Calculated properties

Compound; Case; Method; Conduction band minimum below the vacuum level [eV]
rock-salt ScN; (110) slab, d_slab = 9.5 Å; PBEsol; 3.05